DFT results

Within SevenNet-l3i5 (machine-learned potential), Fe3NiB4 (Imm2) (+2.4% biaxial strain in the (010) plane, other dimensions held) is found to have an E_strain of 10.70 meV per atom and an average in-plane normal stress (+ tensile, − compressive) of 8.594 GPa.
Al1 As3 Ga2 (P3m1) (+3% (0001) biaxial strain, out-of-plane dimension fixed) was studied in r2SCAN+rVV10, where its E_strain equals 22.16 meV per atom and its average in-plane normal stress (+ tensile, − compressive) equals 4.963 GPa.
nickel gallate (NiGa2O4) (R3m) (under uniaxial strain of +2.25% in the [0001] direction) was studied in PET-OMat-S (machine-learned potential), where its E_strain equals 3.839 meV per atom and its uniaxial tensile stress (negative in compression) equals 5.187 GPa.
chalcopyrite copper gallium telluride (I-42d) (biaxial ε∥ = +1.6%, (001) plane) was studied in PW91, where its E_strain equals 3.115 meV per atom and its average in-plane normal stress (+ tensile, − compressive) equals 1.039 GPa.